DFT results

| formula | system | functional | remark | result |
|---|---|---|---|---|
| non-crystalline In–Ga–Zn oxide with [In]:[Ga]:[Zn] = 1:4:1 | Ga atom (bonded to 4 O; 3.86 Å from the defect) at an O vacancy holding one H (charge -1; as H on metal; the missing O was bonded to 2 Ga and 1 Zn; nearest metals Zn at 1.6 Å, Ga at 1.7 Å, Ga at 1.9 Å, Ga at 3.2 Å and Ga at 3.2 Å) | LAK on r2SCAN geometries | such values missed their lab check; a learned potential made the glass; metals trap two of the electrons, and in HSE06 such forms are almost never as stable as charge +1; the sign means little, as η is near 1 | nuclear quadrupole coupling constant C_Q of ⁷¹Ga -9.6 MHz |
| a-GaZnO (Ga:Zn = 2:1) | Ga atom (bonded to 4 O; 3.48 Å from the defect) at interstitial H (charge -1; as H on metal; nearest metals Zn at 1.7 Å, Ga at 1.7 Å, Ga at 2.8 Å, Ga at 3.0 Å and Ga at 3.4 Å) | HSE06 on r2SCAN geometries | such values missed their lab check; a learned potential made the glass; usually not the lowest form at this charge | nuclear quadrupole coupling constant C_Q of ⁷¹Ga -18.2 MHz |
| a-GaZnO (Ga:Zn = 1:1) | Ga atom (bonded to 4 O; to 5 O without the defect; 1.97 Å from the defect) at an O vacancy (charge +2; the missing O was bonded to 2 Ga and 1 Zn; nearest metals Ga at 1.6 Å, Ga at 2.0 Å, Zn at 2.0 Å, Zn at 3.0 Å and Zn at 3.4 Å) | LAK on r2SCAN geometries | such values missed their lab check; a learned potential made the glass; includes a lasting rearrangement of the glass | nuclear quadrupole coupling constant C_Q of ⁷¹Ga -13.0 MHz |
| amorphous Ga2O3 | Ga atom (bonded to 4 O at 1.82 to 1.86 Å) (the higher in coupling of 2 such), defect-free, quenched sample 8 | r2SCAN with semicore states | such values missed their lab check; a learned potential made the glass | nuclear quadrupole coupling constant C_Q of ⁷¹Ga -12.4 MHz |
| a-InGaO (In:Ga = 1:2) | Ga atom (bonded to 4 O; 3.25 Å from the defect) at an O vacancy holding one H (charge +1; as H on metal; the missing O was bonded to 3 Ga; nearest metals Ga at 1.9 Å, Ga at 2.3 Å, Ga at 2.7 Å, Ga at 2.9 Å and Ga at 2.9 Å) | LAK on r2SCAN geometries | such values missed their lab check; a learned potential made the glass | nuclear quadrupole coupling constant C_Q of ⁷¹Ga -17.2 MHz |
| amorphous In-Ga oxide (In:Ga = 1:5) | Ga atom (neighbours O at 1.90, 1.91 and 1.93 Å; H at 1.54 Å; nearest metal Ga at 2.86 Å; 1.54 Å from the defect) at interstitial H (charge -1; as H on metal; nearest metals Ga at 1.5 Å, Ga at 3.0 Å, Ga at 3.0 Å, Ga at 3.2 Å and Ga at 3.3 Å) | DFT-r2SCAN | such values missed their lab check; a learned potential made the glass; usually not the lowest form at this charge | nuclear quadrupole coupling constant C_Q of ⁷¹Ga 35.1 MHz; quadrupolar asymmetry 0.84 |
| non-crystalline In–Ga–Zn oxide with [In]:[Ga]:[Zn] = 2:3:1 | Ga atom (bonded to 3 O and 1 H; to 4 O without the defect; 1.56 Å from the defect) at an O vacancy with one H 2.9 Å away (charge -1; as H on metal; the missing O was bonded to 1 In and 2 Ga; the metals nearest to the vacant site are Ga at 1.4 Å, Ga at 1.6 Å, In at 2.2 Å, Ga at 2.8 Å and Ga at 3.5 Å) | DFT-r2SCAN | such values missed their lab check; a learned potential made the glass; metals trap two of the electrons, and in HSE06 such forms are almost never as stable as charge +1 | nuclear quadrupole coupling constant C_Q of ⁷¹Ga -12.9 MHz; quadrupolar asymmetry 0.49 |
| a-GaZnO (Ga:Zn = 5:1) | Ga atom (bonded to 6 O at 1.93 to 2.25 Å), quenched sample no. 6, free of defects | r2SCAN with semicore states | such values missed their lab check; a learned potential made the glass | nuclear quadrupole coupling constant C_Q of ⁷¹Ga 14.5 MHz |
| a-InGaO (In:Ga = 1:1) | Ga atom (bonded to 4 O; 3.91 Å from the defect) at interstitial H (charge -1; as a hydroxyl; nearest metals Ga at 2.4 Å, In at 2.5 Å, In at 2.6 Å, Ga at 2.6 Å and Ga at 2.8 Å) | HSE06 on r2SCAN geometries | such values missed their lab check; a learned potential made the glass; it may ionize in a larger cell; metals trap two of the electrons, and in HSE06 such forms are almost never as stable as charge +1; includes a lasting rearrangement of the glass | nuclear quadrupole coupling constant C_Q of ⁷¹Ga -10.8 MHz |